First-principles data

orthorhombic YNiZn4 (Cccm) | a learned potential, at 300 K with vibrations, on a structure that the potential relaxed and DFT didn't | MLIP atomic volume at room temperature with phonon contributions: 16.29 Å3/atom
monoclinic ZrNbO3N (P21) | a learned potential, at 300 K with vibrations, on a structure that the potential relaxed and DFT didn't | MLIP atomic volume at room temperature with phonon contributions: 10.91 Å3/atom